| formula | theory | Mo–O distance in the transition state, breaking bond [Å] | magnitude of the TS imaginary frequency with the slab atoms held fixed [cm⁻¹] | net Bader charge of the adsorbate at the transition state [e] | ZPVE correction to the forward barrier height [eV] |
|---|---|---|---|---|---|
| the reaction MoO(Cp)* → Mo(Cp)* + O* on Mo(111) | rev-vdW-DF2 | 2.89 | 140 | -0.99 | 0.09 |